[N12] orthorhombic Pt2LaCaSi4 (Amm2, orthorhombic): ΔHf = -0.94 eV per atom